DFT results

Task: estimate the DFT-PBEsol result for the band of the Si-O stretch of OH bonded to Si (mixed with the motion of the slab's own bonds; the higher in wavenumber of 2 such; 2 modes per cell) at the reacting site before the step O-HfCl3* + HCOOH → O-HfCl2(O2CH)* + HCl (earlier: HfCl4 binds at O-H and loses Cl as HCl) on α-cristobalite SiO2(101) with 4.9 single silanols per nm² (1.6 nm² cell) (remark: such values missed their lab check in r2SCAN+rVV10).
Answer: intensity-weighted mean harmonic frequency 970 1/cm